Calculations on the gas-phase dissociation C2H6 → CH3 + CH3 (parent molecule: ethane) with PBE0-D3(BJ)//ωB97X-D3(BJ) (remark: not checked against measurements) yield a bond dissociation energy at 0 K of 3.75 eV.
With r2SCAN-D4//ωB97X-D3(BJ), we obtain for the gas-phase dissociation GeMe3(SiCl3) → GeMe3 + SiCl3 (remark: not checked against measurements) a bond dissociation energy at 0 K of 3.12 eV.
With PBE0-D3(BJ)//ωB97X-D3(BJ), we obtain for the Ru–Br bond in gas-phase RuBr (remark: not checked against measurements; an atom's spin-orbit lowering may be too small) a bond dissociation energy at 0 K of 3.24 eV.
Calculations on the gas-phase dissociation Ta(NtBu)Br2 → TaBr2 + NtBu with r2SCAN-D4//ωB97X-D3(BJ) (remark: not checked against measurements; a ground state's spin is unsure) yield a bond dissociation energy at 0 K of 6.12 eV.
With PBE0-D3(BJ)//ωB97X-D3(BJ), we obtain for the reaction IrH2Cl2(g) → IrHCl2(g) + H(g) (remark: not checked against measurements) a bond dissociation energy at 0 K of 2.69 eV.
With PBE0-D3(BJ)//ωB97X-D3(BJ), we obtain for the reaction Hf(NCO)2(g) → Hf(NCO)(g) + NCO(g) (remark: not checked against measurements) a bond dissociation energy at 0 K of 5.37 eV.
With ωB97M-V//ωB97X-D3(BJ), we obtain for the gas-phase dissociation AlMe2(NiPr2) → AlMe2 + NiPr2 (remark: not checked against measurements) a bond dissociation energy at 0 K of 4.08 eV.
With B2GP-PLYP-D3(BJ)//ωB97X-D3(BJ), we obtain for the gas-phase dissociation Ta(SiMe3)Cl4 → TaCl4 + SiMe3 (remark: not checked against measurements) a bond dissociation energy at 0 K of 2.29 eV.
With r2SCAN-D4//ωB97X-D3(BJ), we obtain for the gas-phase dissociation SiMeBr3 → SiMeBr2 + Br (remark: not checked against measurements) a bond dissociation energy at 0 K of 3.86 eV.
Calculations on the gas-phase dissociation AsH2(vinyl) → AsH2 + C2H3 with r2SCAN-D4//ωB97X-D3(BJ) (remark: not checked against measurements) yield a bond dissociation energy at 0 K of 2.81 eV.
With PBE0-D3(BJ)//ωB97X-D3(BJ), we obtain for the scission of a free C2F4 molecule yielding two separate CF2 fragments (parent molecule: tetrafluoroethylene) (remark: not checked against measurements) a bond dissociation energy at 0 K of 3.28 eV.
Calculations on the gas-phase dissociation HfEt(NMe2) → HfEt + NMe2 with ωB97M-V//ωB97X-D3(BJ) (remark: not checked against measurements; the spin-orbit correction may lower a closed shell slightly too much) yield a bond dissociation energy at 0 K of 3.93 eV.
With B2GP-PLYP-D3(BJ)//ωB97X-D3(BJ), we obtain for the reaction C3F6(g) → CF3CCF2(g) + F(g) (parent molecule: hexafluoropropene) (remark: not checked against measurements) a bond dissociation energy at 0 K of 5.05 eV.
Calculations on the reaction HfH2F(g) → HfHF(g) + H(g) with B2GP-PLYP-D3(BJ)//ωB97X-D3(BJ) (remark: not checked against measurements; a structure keeps a stray imaginary mode) yield a bond dissociation energy at 0 K of 3.20 eV.
Calculations on the reaction NbCl4(g) → NbCl3(g) + Cl(g) with r2SCAN-D4//ωB97X-D3(BJ) (remark: not checked against measurements) yield a bond dissociation energy at 0 K of 4.25 eV.
With r2SCAN-D4//ωB97X-D3(BJ), we obtain for the gas-phase dissociation AlMe(OiPr) → Al(OiPr) + CH3 (remark: not checked against measurements) a bond dissociation energy at 0 K of 1.48 eV.